DFT results

1. amorphous SiO₂ dried to 1.4 free OH per nm², with strained Si atoms exposed, reaction MoCl5 → MoCl4* + Cl* (opening one of the surface's Si-O bonds), 1.45 nm² cell, gas at 10 Pa: transition-state theory on HSE06-D3(BJ)//r2SCAN+rVV10 (remark: r2SCAN+rVV10 missed its lab check on sticking probabilities; an upper limit; no saddle was found; one patch of a glass that a learned potential made; the slab has a lower form) log10 of the site-normalized net reaction rate in s⁻¹ at 150 °C, with competing channels neglected 4.2, log10 of the site-normalized net reaction rate in s⁻¹ at 250 °C, with competing channels neglected 4.1, log10 of the site-normalized net reaction rate in s⁻¹ at 350 °C, with competing channels neglected 4.1, log10 of the site-normalized net reaction rate in s⁻¹ at 450 °C, with competing channels neglected 4.1